DFT results

[r2SCAN+D3(BJ)] SrHOBr (C2/m), (010) surface, 10.6 Å film: IP = 5.97 eV
[DFT-PBEsol] ordered MgSb1.5As0.5 (Cm, No. 8): formation energy referenced to the Cmce phases of MgSb2 and MgAs2 = 7.876 meV per atom
[DFT (r2SCAN)] CsRbY2Se4 (P-6m2), (11-20) surface, 4.2 Å film: IP = 5.24 eV
[TM] Sc3PdPt2Sn3 (P-62m): average DOS within approximately ±0.4 eV of the Fermi level = 0.377 states/eV per atom
[evGW@r2SCAN] BeP2 (C2/c, No. 15), Co dopant on a P site (Co_P) (site 1 of 5), 1/48 substitution (remark: doubtful: the step to a band edge, which was taken from another method's bands, may not hold here): calculated width of the largest electronic gap close to E_F = 1.137 eV, calculated occupied-unoccupied gap = 1.137 eV
[rev-vdW-DF2] Ta5Nb5C2N3 (P3m1, No. 156): average DOS within approximately ±0.4 eV of the Fermi level = 0.402 states/eV per atom
[MACE-MPA-0 (machine-learned potential)] Ta3Ru4Al (R-3m, No. 166): B_0 = 253 GPa
[hybrid DFT (HSE06)] AgSbTe2 (P-3m1, No. 164), neutral Ag-on-Sb antisite defect (Ag_Sb) (site 2 of 2), 36-atom cell, chemical potentials of the pure elements (remark: doubtful: it includes the strain energy of another functional's geometry): formation energy = -0.99 eV
[DFT (r2SCAN)] MgCd4S3Se2 (Cm): effective mass of electrons = 0.16 m₀
[hybrid DFT (HSE06)] MnNiSn (P6_3/mmc, No. 194), (11-20) facet, 6.5 Å thin film: magnetic moment = 1.55 μ_B/atom
[hybrid DFT (HSE06)] RbAgInCl6 (C2, No. 5), (100) facet, 6.9 Å thin film: calculated E_gap = 0.00 eV
[DFT-PBEsol] Al (Immm), Ir substituting for Al, 1 in 48: cell length a = 2.849 Å, unit-cell edge length b = 2.837 Å, unit-cell edge length c = 3.955 Å, average bond length at the dopant site (12 nearest neighbors) = 2.757 Å, volumetric strain based on volume per atom = -1.123 %